Calculated properties

Crystal; Method; Remark; 0 K thermochemical threshold energy [eV]
the gas-phase dissociative ionization e⁻ + OsH4 → OsH3⁺ + H + 2 e⁻; r²SCAN-D4//ωB97X-D3(BJ); not checked against measurements; 11.55